Calculated properties

According to r2SCAN+rVV10, Ca3O7Ti2(001) (I4/mmm) (remark: about 0.6 eV more on a face of like energy; the crystal distorts in a learned potential) has a semilocal ionisation potential IP = E_vac − EV of 4.86 eV and an E_vac − E_CBM (semilocal DFT) of 2.55 eV.

According to r2SCAN+rVV10, C2K2MgO6(0001) (R-3m) (atoms: as cut) has a semilocal ionisation potential IP = E_vac − EV of 3.38 eV and an E_vac − E_CBM (semilocal DFT) of -1.48 eV.

According to r2SCAN+rVV10, Ga2MgN4Si(110) (Pmn21) (against: TiO2) (remark: about 0.8 eV more on a face of like energy) has a semilocal ionisation potential IP = E_vac − EV of 5.54 eV and an E_vac − E_CBM (semilocal DFT) of 1.77 eV.

According to r2SCAN+U+rVV10, MgMo2O4(110) (Fd-3m) (against: GaAs) (remark: from the mean of two faces 0.9 eV apart; about 0.6 eV more on a face of like energy) has a semilocal ionisation potential IP = E_vac − EV of 4.67 eV, an E_vac − E_CBM (semilocal DFT) of 1.51 eV, a hole barrier height Φh from GaAs (semilocal DFT) of -0.46 eV and a limiting barrier height for carriers from GaAs without a hybrid functional of -0.46 eV.